Simulation summary

orthorhombic Rh2CuAl3 in Cmmm, No. 65 was studied in PBEsol, where its minimum optical phonon frequency ω_min at the Γ point (imaginary modes negative) equals 74.36 cm^-1.
rhombohedral ordered In0.2Ga0.6Al0.2As in R3m, No. 160 was studied in PBEsol, where its minimum optical phonon frequency ω_min at the Γ point (imaginary modes negative) equals 36.80 cm^-1.
tetragonal Lu3GaAlN5 in I4mm, No. 107 was studied in HSE06, where its minimum optical phonon frequency ω_min at the Γ point (imaginary modes negative) equals -253.5 cm^-1.
cubic W6RhNi in Pm-3, No. 200 was studied in HSE06, where its minimum optical phonon frequency ω_min at the Γ point (imaginary modes negative) equals -63.44 cm^-1.
BaRuN in P42/mmc was studied in PBEsol, where its minimum optical phonon frequency ω_min at the Γ point (imaginary modes negative) equals 70.45 cm^-1.
CdAl4P4Se in R3m was studied in PBEsol, where its minimum optical phonon frequency ω_min at the Γ point (imaginary modes negative) equals 39.05 cm^-1, its mean high-frequency relative permittivity equals 8.209, its long-wavelength index of refraction (isotropic average) equals 2.865 and its ne − no equals 0.070.
rhombohedral In7PAs6 in R3m, No. 160 (-1% uniaxial deformation along [11-20]) was studied in PBEsol, where its minimum optical phonon frequency ω_min at the Γ point (imaginary modes negative) equals 24.39 cm^-1.
Within PBEsol, Sr2Sn in Fm-3m is found to have a minimum optical phonon frequency ω_min at the Γ point (imaginary modes negative) of 107.3 cm^-1.